DFT results

With PBEsol, we obtain for cubic Sr8RuIr3 [Pm-3m] a D(E) averaged from about 0.4 eV below to about 0.4 eV above EF of 0.724 states/eV per atom.
With rSCAN, we obtain for Al3As2Sb [I-4m2] (at 6 GPa) a theoretical direct gap Eg,dir of 1.622 eV.